DFT-PBEsol predicts that the (111) surface of Co3Pt (Pm-3m) (4.2 Å film) has a surface energy per unit area of 2.16 J m-2.